Ag2LiRhH6 (Fm-3m); PBEsol+DMFT; largest persistent d-electron local moment in the paramagnet 0.026 μB; largest equal-time local magnetic moment of any d shell 1.073 μB
NbAu3 (Pmmn); PBEsol+DMFT; largest persistent d-electron local moment in the paramagnet 0.135 μB; largest equal-time local magnetic moment of any d shell 1.810 μB; effective mass enhancement 1.137
TiVCo2P2 (P-4m2); PBEsol+DMFT; largest persistent d-electron local moment in the paramagnet 0.706 μB; largest equal-time local magnetic moment of any d shell 1.930 μB; effective mass enhancement 1.398
MnNi2 (C2/m); PBEsol+DMFT (remark: not the ground state); largest persistent d-electron local moment in the paramagnet 3.495 μB; largest equal-time local magnetic moment of any d shell 3.662 μB
MnIr2 (Cmmm); PBEsol+DMFT; largest persistent d-electron local moment in the paramagnet 2.556 μB; largest equal-time local magnetic moment of any d shell 3.066 μB
TiPtNi2 (Cmcm); PBEsol+DMFT; largest persistent d-electron local moment in the paramagnet 0.055 μB; largest equal-time local magnetic moment of any d shell 1.595 μB; effective mass enhancement 1.320
Cs2PdBr4 (I4/mmm); PBEsol+DMFT; largest persistent d-electron local moment in the paramagnet 0.000 μB; largest equal-time local magnetic moment of any d shell 0.798 μB
ScRuCo2C (P4/mmm), +2% biaxial strain in the (001) plane; PBEsol+DMFT; largest persistent d-electron local moment in the paramagnet 0.385 μB; largest equal-time local magnetic moment of any d shell 1.488 μB; effective mass enhancement 1.773
TaFeNiAl (F-43m), on the lattice of TaFeIrAl; PBEsol+DMFT; largest persistent d-electron local moment in the paramagnet 0.928 μB; largest equal-time local magnetic moment of any d shell 1.880 μB; effective mass enhancement 2.059
In2TaNbO8 (P2); PBEsol+DMFT; largest persistent d-electron local moment in the paramagnet 0.050 μB; largest equal-time local magnetic moment of any d shell 1.355 μB
TiSiC2 (P-4m2), +1.6% uniaxial strain along [100]; PBEsol+DMFT; largest persistent d-electron local moment in the paramagnet 0.024 μB; largest equal-time local magnetic moment of any d shell 1.438 μB
HfVO4 (I4_1md); PBEsol+DMFT; largest persistent d-electron local moment in the paramagnet 0.915 μB; largest equal-time local magnetic moment of any d shell 1.547 μB; effective mass enhancement 3.241